Computed values

BaNdEuNbO6 in P-1 by HSE06 (remark: 4f levels left out) => theoretical band gap 1.7 eV
Ba2Mg(CO3)3 in P31c by HSE06 => theoretical band gap 5.9 eV
CaSn4Te5 in I4/mmm by G₀W₀@HSE06 with spin-orbit coupling => inversion energy by G0W0 (negative if inverted) 0.74 eV, margin of the class by G0W0 0.74 eV
LiAlTe2 in I-42d by r²SCAN+rVV10 => volume 30 Å³ per atom
Ca3Bi2Te6 in R-3m by r²SCAN+U => shear modulus 17 GPa, Young's modulus 41 GPa
CuMg2InSe4 in Cm by HSE06 => theoretical least direct gap 1.03 eV
Ga2GeO5 in P21/c by r²SCAN+rVV10 => energy of formation -2.0 eV per atom
ZrPtSn in F-43m by r²SCAN => energy of formation -1.2 eV per atom